DFT results

| Compound | Space group | System | Method | Result |
|---|---|---|---|---|
| sulvanite-type Cu3VTe4 | P-43m | - | r²SCAN | lowest optical phonon at the zone centre (negative if imaginary) 64.38 cm⁻¹; mean lattice thermal conductivity at 300 K 6.343 W/(m K); mean lattice thermal conductivity at 300 K with a single isotope of each element 6.494 W/(m K) |
| ordered AgSn$_{0.5}$Ge$_{0.5}$Br$_{3}$ | R3 | ε_[0001] = -1.5%, uniaxial | GGA-PBEsol | lowest optical phonon at the zone centre (negative if imaginary) 31.76 cm⁻¹ |
| LaLu$_{3}$O$_{6}$ | R3 | - | r²SCAN | lowest optical phonon at the zone centre (negative if imaginary) 107.3 cm⁻¹; mean electronic relative permittivity 4.109; long-wavelength refractive index (mean over directions) 2.027; birefringence (extraordinary less ordinary index) -0.059 |
| SrLi2 | P6/mmm | - | GGA-PBEsol | lowest optical phonon at the zone centre (negative if imaginary) 119.3 cm⁻¹ |
| In$_{2}$ZrF$_{6}$ | P$\bar{3}$m1 | -3.6% (0001) biaxial strain, out-of-plane dimension fixed | optB88-vdW | lowest optical phonon at the zone centre (negative if imaginary) 40.75 cm⁻¹ |
| LiSrP | P$\bar{6}$m2 | +2.4% (11$\bar{2}$0) biaxial strain, out-of-plane dimension fixed | SG4 | lowest optical phonon at the zone centre (negative if imaginary) 111.4 cm⁻¹ |
| In4As3Bi | P-43m | - | GFN1-xTB (tight binding) | lowest optical phonon at the zone centre (negative if imaginary) 12.23 cm⁻¹ |
| Y3GaO6 | Cmc21 | - | SevenNet-l3i5 (machine-learned potential) | lowest optical phonon at the zone centre (negative if imaginary) 87.04 cm⁻¹ |